With r2SCAN+D3(BJ), we obtain for Hf_{Bi} in demicheleite-(I) (BiIS) [No. 62] (1/8 substitution) a substitutional energy of -1.53 eV.

Calculations on monoclinic silver indium bismuth oxide (Ag3In2BiO6) [No. 12] with DFT (PBE) yield a longitudinal sound velocity vl (polycrystalline) of 4.344 km s⁻¹, a polycrystalline transverse sound velocity of 1.941 km s⁻¹ and a Debye temperature from elastic constants of 256.4 K.

With DFT (PBEsol), we obtain for Bi2RuScO6 [R3] a highest spin magnetic moment among all atomic sites of 0.742 μB.

With DFT (PBE), we obtain for V_{Al} (q = 0) in orthorhombic AlAs2In2Sb [No. 44] (periodic cell with 30 atoms) an average displacement of first-nearest-neighbor atoms away from the defect site of -0.245 angstrom and a maximum host-atom displacement Δr_max of 0.427 angstrom.

With r2SCAN meta-GGA, we obtain for V_{W} (q = 0) in monoclinic hafnium tungsten titanium carbide (HfW2Ti5C8) [No. 12] (periodic cell with 32 atoms) an average displacement of first-nearest-neighbor atoms away from the defect site of 0.045 angstrom and a maximum host-atom displacement Δr_max of 0.076 angstrom.

With DFT (PBE), we obtain for V_{Si} (q = 0) (site 12 of 13) in monoclinic Ge3Si13 [No. 8] (periodic cell with 32 atoms) a calculated HOMO-LUMO gap of 0.000 eV.

With DFT-LDA, we obtain for V_{Ga} (q = 0) (site 2 of 3) in triclinic gallium aluminum arsenide (GaAlAs2) [No. 1] (pure-element reservoirs, 24-atom supercell) (remark: doubtful) an energy of formation of 3.31 eV.

With DFT (PBE), we obtain for the (100) surface of In2GaP3 [Imm2] (8.1 Å film) (remark: doubtful: it includes the strain energy of another functional's geometry) a surface formation energy of 0.60 J m⁻².

With DFT (PBEsol), we obtain for rhombohedral strontium cadmium fluoride (SrCdF4) [No. 166] a lattice parameter along the a axis of 3.949 angstrom and a cell length c of 19.21 angstrom.

Calculations on V_{S} (q = 0) in hexagonal CsLiO4S [No. 173] (periodic cell with 28 atoms) with DFT (PBE) yield a total spin magnetic moment of the cell of 6 μB and a highest spin magnetic moment among all atomic sites of 1.252 μB.

Calculations on a (010)-oriented surface of orthorhombic titanium oxide (TiO2) [No. 62] (slab thickness = 3.7 Å) with DFT (PBEsol) yield an average nearest-neighbor distance of 1.811 angstrom, a distance between the top and bottom atomic planes of the slab of 2.456 angstrom and a shortest interatomic contact of 1.806 angstrom.

With DFT (PBEsol), we obtain for the (11-20) surface of CoPdNi [P3m1] (3.9 Å film) a WF of 4.70 eV.